Calculated properties

crystal & case & functional & remark & result \\
\hline
bixbyite O3Y2 & Ca_Y–N_O, charge -1, spin 1/2, on the Y site with 6 O at a mean 2.28 Å, about C1 symmetry, nucleus: N with 3 Y at 2.27 to 2.34 Å and 1 Ca at 2.51 Å, part of the defect and with the most spin & PBEsol on HSE06 geometries & - & ¹⁴N Fermi contact hyperfine constant 11.6 MHz; axial part b of the ¹⁴N hyperfine interaction (A∥ = a_iso + 2b) 33.1 MHz; ¹⁴N quadrupole coupling constant e²qQ/h 6.09 MHz; net spin within the atom's Voronoi cell 0.811 electrons \\
Si(110), with one H on each top Si atom & etch step (*Si)SiH3 + *Si-H → *Si-*Si + SiH4(g) (SiH4 leaving, with a neighbour's H; once the site has reacted with 2 H2), 1.25 nm² cell & rev-vdW-DF2//r2SCAN+rVV10 & r2SCAN+rVV10 missed its lab check on barriers; a higher saddle may lie on the way; may include the relief of strain in an etched pit; the saddle covers only part of the step & energy barrier for the back reaction from the adsorbed product complex 1.51 eV \\
a Si dangling bond (backed by three O) near the interface of SiO2 on Si0.5Ge0.5(001) strained to Si & 3.6 Å into the amorphous SiO2 from interface 2, total charge 0, reaction: Si-H + HCl → Si-Cl + H2 & HSE & one path at one site in one model; the products have a lower arrangement; not checked against measurements & back-reaction barrier, Eb,rev 2.06 eV; energy of reaction (final minus initial state) -0.39 eV \\
β-Ga2O3 & W_Ga, charge 0, spin 3/2, on the Ga site with 6 O at a mean 2.00 Å, about Cs symmetry, nucleus: Ga with 4 O at 1.83 to 1.87 Å, 3.43 Å from the atom with the most spin, mean of 2 alike & PBEsol on HSE06 geometries & the isotropic part lacks core polarization & gallium-69 contact hyperfine constant 18.1 MHz; axial hyperfine coupling constant b of ⁶⁹Ga (with A∥ = a + 2b) 0.59 MHz \\
(1-102)-oriented α-Al2O3 with a hydroxylated surface (4.1 terminal and 4.1 bridging OH sites/nm²) & band of the bend of OH bonded to three Al (the higher in wavenumber of 2 such; 3 modes per cell) at the reacting site before the step O-H* + SiMe3(NMe2) → O-SiMe3* + HNMe2, in-plane cell area of 1.2 nm² & rev-vdW-DF2 & such values missed their lab check in r2SCAN+rVV10 & intensity-weighted mean harmonic frequency 1230 1/cm \\
amorphous InGaZnO_x (In/Ga/Zn molar ratio 4/1/1) & In atom (bonded to 4 O; 1.74 Å from the defect) at an O vacancy with one H 3.7 Å away (charge -1; as H on metal; the missing O was bonded to 4 In; the metals nearest to the vacant site are Ga at 1.7 Å, In at 1.7 Å, In at 1.8 Å, In at 3.2 Å and Zn at 3.6 Å) & r²SCAN & such values missed their lab check, which had only other elements; a learned potential made the glass; it may ionize in a larger cell; metals trap two of the electrons, and in HSE06 such forms are almost never as stable as charge +1 & indium-115 quadrupolar coupling C_Q -140 MHz; quadrupole asymmetry parameter η 0.26 \\
freestanding Hf0.5Zr0.5O2 membrane with (001) faces and 6 cation layers, derived from the antipolar orthorhombic Pbca polymorph & hkl w.r.t. the 10.0 × 5.2 × 5.1 Å cell, planes alternately Hf and Zr, clean surfaces, 2 Gd_Hf and 1 V_O in a 53 Å² lateral cell, dopants at the film centre & r2SCAN+rVV10 & not checked against measurements; the doped film is only metastable & mean change on doping in the bond vectors of cation layer 1, counted from the surface, mean of both faces 0.22 Å; mean change on doping in the bond vectors of cation layer 2, counted from the surface, mean of both faces 0.20 Å; mean change on doping in the bond vectors of cation layer 3, counted from the surface, mean of both faces 0.29 Å \\
Ru(CO)2 adsorbed on an aluminum-terminated RuAl(100) slab precovered with 16.7 oxygen atoms per nm² & in-plane cell area 1.07 nm² & optB88-vdW//rev-vdW-DF2 & the same calculation in rev-vdW-DF2 missed its lab check on clean surfaces; the surface itself rearranges; the layer rearranges into a lower form than its reference; the layer has a lower arrangement that the search missed & formation energy w.r.t. Ru(s) + CH4(g) + H2O(g) + H2(g) 3.29 eV \\
oxygen vacancy with incorporated hydrogen near the interface of amorphous HfO2 on amorphous SiO2, model 2 & within non-crystalline HfO2, 0.3 Å from interface no. 1 & HISS & one site in one model; the passivant doesn't stay bonded at the defect; an unsure charge correction; the same calculation in HSE06 missed its lab check & E(+3/+1) − EV, with EV of amorphous HfO2 3.25 eV \\
amorphous In-Ga-Zn oxide (In:Ga:Zn = 1:4:1) & In atom (bonded to 5 O; 3.41 Å from the defect) at interstitial H (charge -1; as a hydroxyl; nearest metals Ga at 2.4 Å, In at 2.7 Å, Ga at 3.0 Å, Ga at 3.3 Å and Ga at 3.4 Å) & HSE06 on r2SCAN geometries & such values missed their lab check, which had only other elements; a learned potential made the glass; metals trap two of the electrons, and in HSE06 such forms are almost never as stable as charge +1; includes a lasting rearrangement of the glass & indium-115 quadrupolar coupling C_Q 171 MHz \\
HCl-modified a-HfO2 (2.5 HCl per nm² added to the bare surface) & recoil ejection of Hf from the surface, outward kick perpendicular to the surface on the Hf atom (5 Hf-O plus 2 Hf-Cl surface bonds, 1.56 Å below the top atom), 1.19 nm² supercell at 0 K & r2SCAN molecular dynamics & not checked against measurements; may be off, as the trajectory didn't conserve energy well; it passes close to another atom; a learned potential made the glass; from the kinematics of one elastic head-on hit from behind, so not a sputtering threshold & He ion energy required to give the threshold recoil in a head-on elastic collision 217 eV; Ne ion energy required to give the threshold recoil in a head-on elastic collision 51.1 eV; Ar ion energy required to give the threshold recoil in a head-on elastic collision 31.2 eV; Kr ion energy required to give the threshold recoil in a head-on elastic collision 21.4 eV; Xe ion energy required to give the threshold recoil in a head-on elastic collision 19.1 eV; threshold electron energy for knock-on ejection 835 keV \\
single Al adatom on Cu(110) with both in-plane lattice constants reduced by 3% & - & RPBE & the same calculation in r2SCAN+rVV10 missed its lab check on metal adatoms; the adatom is metastable, as it's lower once it enters or rearranges the surface & adatom adsorption energy, E_ads = E(slab+atom) − E(slab) − E(atom) -3.400 eV \\
a single Ni adatom at a B step (with a triangular microfacet) of Rh(111) & - & transition-state theory on RPBE with PBEsol's prefactor & the same calculation in r2SCAN+rVV10 missed its lab check on barriers; the prefactor is assumed, and may be tenfold off & per-path rate constant for interlayer exchange down the step at 25 °C 19000 s⁻¹; per-path rate constant for interlayer exchange down the step at 100 °C 810000 s⁻¹; per-path rate constant for interlayer exchange down the step at 250 °C 5.9e+07 s⁻¹; per-path rate constant for interlayer exchange down the step at 400 °C 6.3e+08 s⁻¹ \\
2H-AlN & Ti_Al–Zr_Al, charge 0, spin 1, about Cs symmetry, nucleus: Al with 4 N at 1.88 to 1.91 Å, 3.02 Å from the atom with the most spin, mean of 2 alike & HSE & the ground state is unsure; the isotropic part lacks core polarization & a_iso(²⁷Al) 5.18 MHz; ²⁷Al anisotropic hyperfine constant b (A∥ = a + 2b) 0.52 MHz \\
amorphous InZnO_x (In/Zn = 2/1) & In atom (bonded to 6 O at 2.16 to 2.33 Å), quenched, defect-free, sample ID 3 & r2SCAN with semicore states & such values missed their lab check, which had only other elements; a learned potential made the glass; the sign means little, as η is near 1 & indium-115 quadrupolar coupling C_Q 158 MHz \\
(111) surface of TiN with a full NH overlayer where the next nitrogen layer would lie & O atom (bonded to C and Hf; accepting an H bond from N; one of 4 alike) of intact adsorbed Hf(OMe)4, adsorption density 1.08 nm⁻² & r2SCAN ΔSCF on r2SCAN+rVV10 geometries & not checked against measurements; an idealized termination & initial-state part of the O 1s shift (relative to O bonded to C and Hf in gaseous Hf(OMe)4, after adding the adsorbate-free surface's work function) -2.11 eV \\